Calculated properties

ZrNiF6 [R-3m], in the unit cell of PdZrF6; PBEsol+DMFT; largest screened d-shell local moment in the paramagnetic phase: 1.943 Bohr magnetons; max. d-shell μ_inst: 1.958 Bohr magnetons
L12 SnNi3 [Pm-3m]; PBEsol+DMFT; largest screened d-shell local moment in the paramagnetic phase: 0.092 Bohr magnetons; max. d-shell μ_inst: 0.985 Bohr magnetons; quasi-particle mass in units of the bare band mass: 1.603
NiRhCo2La2 [C2/m]; PBEsol+DMFT; largest screened d-shell local moment in the paramagnetic phase: 0.463 Bohr magnetons; max. d-shell μ_inst: 1.524 Bohr magnetons; quasi-particle mass in units of the bare band mass: 1.668
NbMoVS6 [Cm], +2% isotropic strain within the (001) plane; PBEsol+DMFT; largest screened d-shell local moment in the paramagnetic phase: 0.398 Bohr magnetons; max. d-shell μ_inst: 1.801 Bohr magnetons; quasi-particle mass in units of the bare band mass: 1.305
SnNi6As [P4/mmm]; PBEsol+DMFT; largest screened d-shell local moment in the paramagnetic phase: 0.083 Bohr magnetons; max. d-shell μ_inst: 1.009 Bohr magnetons; quasi-particle mass in units of the bare band mass: 1.473
InNi2PdSb [P3m1], P = 10 GPa; PBEsol+DMFT; largest screened d-shell local moment in the paramagnetic phase: 0.071 Bohr magnetons; max. d-shell μ_inst: 0.967 Bohr magnetons; quasi-particle mass in units of the bare band mass: 1.215
Ti2Si [P4/nmm]; PBEsol+DMFT; largest screened d-shell local moment in the paramagnetic phase: 0.244 Bohr magnetons; max. d-shell μ_inst: 1.660 Bohr magnetons; quasi-particle mass in units of the bare band mass: 1.250
AuNi4 [C2/m]; PBEsol+DMFT; largest screened d-shell local moment in the paramagnetic phase: 0.415 Bohr magnetons; max. d-shell μ_inst: 1.042 Bohr magnetons; quasi-particle mass in units of the bare band mass: 2.740
TiSn2Se4Te2 [C2/m], P = 1.5 GPa; PBEsol+DMFT; largest screened d-shell local moment in the paramagnetic phase: 0.057 Bohr magnetons; max. d-shell μ_inst: 1.473 Bohr magnetons; quasi-particle mass in units of the bare band mass: 1.036
TiSe [P4/mmm]; PBEsol+DMFT; largest screened d-shell local moment in the paramagnetic phase: 0.105 Bohr magnetons; max. d-shell μ_inst: 1.546 Bohr magnetons; quasi-particle mass in units of the bare band mass: 1.251
LiRuO3 [Pmmm], in the unit cell of RuAgO3; PBEsol+DMFT; largest screened d-shell local moment in the paramagnetic phase: 1.165 Bohr magnetons; max. d-shell μ_inst: 1.950 Bohr magnetons
RuW [Pm-3m]; PBEsol+DMFT; largest screened d-shell local moment in the paramagnetic phase: 0.370 Bohr magnetons; max. d-shell μ_inst: 1.564 Bohr magnetons; quasi-particle mass in units of the bare band mass: 1.284
SnLiTi2 [Cmmm]; PBEsol+DMFT; largest screened d-shell local moment in the paramagnetic phase: 0.432 Bohr magnetons; max. d-shell μ_inst: 1.733 Bohr magnetons; quasi-particle mass in units of the bare band mass: 1.410
LaBiRuAlO6 [R3], at 3 GPa; PBEsol+DMFT; largest screened d-shell local moment in the paramagnetic phase: 0.890 Bohr magnetons; max. d-shell μ_inst: 1.364 Bohr magnetons
TiTlAg3S4 [P-43m]; PBEsol+DMFT; largest screened d-shell local moment in the paramagnetic phase: 0.000 Bohr magnetons; max. d-shell μ_inst: 1.496 Bohr magnetons
RhRuBa2Ge2 [P-4m2], under uniaxial strain of -0.5% in the [100] direction; PBEsol+DMFT; largest screened d-shell local moment in the paramagnetic phase: 0.057 Bohr magnetons; max. d-shell μ_inst: 1.430 Bohr magnetons; quasi-particle mass in units of the bare band mass: 1.043
Al4Ir2Rh [R-3m]; PBEsol+DMFT; largest screened d-shell local moment in the paramagnetic phase: 0.033 Bohr magnetons; max. d-shell μ_inst: 1.119 Bohr magnetons; quasi-particle mass in units of the bare band mass: 1.018
GaTiZr2 [P4/mmm]; PBEsol+DMFT; largest screened d-shell local moment in the paramagnetic phase: 0.252 Bohr magnetons; max. d-shell μ_inst: 1.661 Bohr magnetons; quasi-particle mass in units of the bare band mass: 1.116
NbTaC [Fmmm]; PBEsol+DMFT; largest screened d-shell local moment in the paramagnetic phase: 0.000 Bohr magnetons; max. d-shell μ_inst: 1.678 Bohr magnetons; quasi-particle mass in units of the bare band mass: 1.040
Cu4PtTi [F-43m]; PBEsol+DMFT; largest screened d-shell local moment in the paramagnetic phase: 0.124 Bohr magnetons; max. d-shell μ_inst: 1.643 Bohr magnetons; quasi-particle mass in units of the bare band mass: 1.055
Heusler HfRu2Sn [Fm-3m]; PBEsol+DMFT; largest screened d-shell local moment in the paramagnetic phase: 0.000 Bohr magnetons; max. d-shell μ_inst: 1.427 Bohr magnetons; quasi-particle mass in units of the bare band mass: 1.148
CuAl2-type Fe2B; PBEsol+DMFT; largest screened d-shell local moment in the paramagnetic phase: 1.049 Bohr magnetons; max. d-shell μ_inst: 2.019 Bohr magnetons; quasi-particle mass in units of the bare band mass: 2.430
VRb2F4 [I4/mmm], +0.5% isotropic strain within the (001) plane; PBEsol+DMFT; largest screened d-shell local moment in the paramagnetic phase: 2.982 Bohr magnetons; max. d-shell μ_inst: 3.012 Bohr magnetons
AlRh2W [I4/mmm], in the unit cell of TaRh2Al; PBEsol+DMFT; largest screened d-shell local moment in the paramagnetic phase: 0.092 Bohr magnetons; max. d-shell μ_inst: 1.232 Bohr magnetons; quasi-particle mass in units of the bare band mass: 1.065